Computed values

CuS2F in C222_1
functional: r2SCAN+rVV10
bulk modulus: 49 GPa

Cs3PaPu2S6 in C2/m
functional: r2SCAN+rVV10
nearest neighbours (Pa–S): 2.76 Å
nearest neighbours (Pu–S): 2.85 Å
nearest neighbours (Cs–S): 3.46 Å

Mg6AuGa5 in Cmmm
functional: r2SCAN
unscreened plasma energy of free electrons: 8.90 eV
least unscreened plasma energy over polarisations: 8.73 eV
lowest plasmon: 13.12 eV
plasmonic quality −ε1/ε2 at 633 nm: 5.3
sunlight absorbed by an opaque piece: 12 %
daylight through a 10 nm film: 36 %

Ba2MgFe2B2P4O18 in P1
functional: r2SCAN+U
field gradient Vzz (Mg): -2.26 ×10²¹ V/m²
field gradient's asymmetry (Mg): 0.54
quadrupole coupling size (Mg): 10.9 MHz
highest NQR line (Mg): 3.11 MHz

Au2Zn2Bi in I4/mmm
functional: r2SCAN
interband ε2 (3 eV): 11
interband ε2 (5 eV): 4.7

InUCl6 in R-3
functional: r2SCAN+U shifted to the HSE06 gap
calculated onset above band gap: 0.06 eV
onset of direct absorption at 10 per μm: 2.44 eV
direct absorption at 589 nm: 0.00 per μm
efficiency of an ideal solar cell 0.5 μm thick by direct absorption: 12.4 %

CaYAuGa in P4mm
functional: r2SCAN
reflectance (450 nm): 48 %
reflectance (550 nm): 58 %
reflectance (633 nm): 62 %
reflectance (650 nm): 62 %

BiAlS3 in Ama2
functional: r2SCAN+rVV10
electrons per atom (filled shells, Bi 6s): 2.0
band centre from the valence band top (filled shells, Bi 6s): -9.68 eV
electrons per atom (filled shells, Bi 6p): 2.1
electrons per atom (filled shells, Al 3p): 1.6
electrons per atom (filled shells, S 3p): 4.7
band centre from the valence band top (filled shells, S 3p): -2.35 eV

GdCoIn5 in P4/mmm
functional: r2SCAN
bulk modulus: 72 GPa

Li3ScNp2Se6 in C2/m
functional: r2SCAN shifted to the HSE06 gap
refractive index at 589 nm (nearly perpendicular to the ab plane): 2.60
refractive index at 589 nm (along b): 3.29
refractive index at 589 nm (at 8° from a): 3.25

Rb5TlF6 in C2/m
functional: r2SCAN
electron density of states mass: 1.5 m_e
effective density of conduction states at 300 K: 4.6e+19 per cm³
distance to the next conduction band: 0.39 eV
hole mass: 8.7 m_e
hole density of states mass: 12 m_e
effective density of valence states at 300 K: 1.1e+21 per cm³

K2Mo4O13 in P-1
functional: r2SCAN
nearest neighbours (Mo–O): 1.69 Å
nearest neighbours (K–O): 2.67 Å

YPdGa6 in P4/mmm
functional: r2SCAN
interband ε2 (3 eV): 18
interband ε2 (5 eV): 6.2

Y2Pd4Ga3Ge in P-4m2
functional: r2SCAN
nearest neighbours (Pd–Ga): 2.45 Å
nearest neighbours (Pd–Ge): 2.53 Å
nearest neighbours (Y–Pd): 3.13 Å

Co2V3W(PO4)6 in P1
functional: HSE06
calculated band gap: 2.1 eV

TaPt9Sn2 in P4/mmm
functional: r2SCAN
mean Bader charge (Ta): 1.90 e
mean Bader charge (Pt): -0.47 e
mean Bader charge (Sn): 1.17 e

Sr7Y6SF30 in R-3
functional: r2SCAN
elastic constant (C15): -3.9 GPa

Ra2US4 in Pbam
functional: r2SCAN+rVV10
magnetisation: 0.11 T

Pt2Ag4Au5 in C2/m
functional: r2SCAN
states at the Fermi level: 0.33 per eV per atom

La2SiAs in Cmcm
functional: r2SCAN+rVV10
bulk modulus: 69 GPa

FeAl in Imma
functional: r2SCAN
states at the Fermi level per eV per atom of its element (Fe 3d): 0.60
states at the Fermi level per eV per atom of its element (Al 3p): 0.12

Zr3Fe4Ge4 in Immm
functional: r2SCAN
largest spin moment within a sphere: 2.43 μB
best other order less best altermagnet: -10 meV per magnetic atom

RbCu2H3Se2O10 in C2/m
functional: r2SCAN
mean electron effective mass: 25.00 m_e

ScAl2F9 in P-3m1
functional: r2SCAN
electron density of states mass: 42 m_e
effective density of conduction states at 300 K: 6.9e+21 per cm³
distance to the next conduction band: 0.00 eV
hole mass: 3.4 m_e
hole density of states mass: 15 m_e
effective density of valence states at 300 K: 1.5e+21 per cm³